Computed values

We ran r2SCAN ΔSCF on r2SCAN+rVV10 geometries on a surface Hf atom (bonded to 6 O, and to O of the adsorbate; 1.6 Å below the adsorbate-free surface's top heavy atom) beside the adsorbed product of the step O-H* + O-AlMe(OiPr)* → (O)2Al(OiPr)* + CH4 (earlier: AlMe2(OiPr) monomer binds at O-H and loses Me as CH4) on hydroxylated m-HfO₂(-111) with terminal and bridging OH coverages of 2.3 and 2.3 nm⁻² (coverage 0.76 per nm²) (remark: its lab check passed, but had no case like this; its calibration, in a metal, may not carry over; the product may have lower forms; less sure for a transition metal in a compound) and found that its Hf 4f7/2 core-level binding energy (CLBE, from the surface's pre-adsorption vacuum level, aligned to one measured peak) is 21.58 eV.